Formula; Symmetry; Case; Functional; Result
hexagonal IrRh3Cu3(0001) surface; P6_3/m; 10.8 Å thick layer; r²SCAN+SOC; electronic DOS in a window of about ±0.2 eV centered on the Fermi energy 1.047 states/eV per atom
tetragonal Zr4CuGa; P4/mcc; -; DFT-PBEsol; mean atomic volume 19.0 Å³/atom
Ti5Hf2C2N5; C2/m; -; DFT-PBEsol; electronic DOS in a window of about ±0.4 eV centered on the Fermi energy 0.332 states/eV per atom
cubic MgZrPdZn(1 1 0) surface; F-43m; 18.3 Å thick layer; r²SCAN+SOC; electronic DOS in a window of about ±0.2 eV centered on the Fermi energy 0.502 states/eV per atom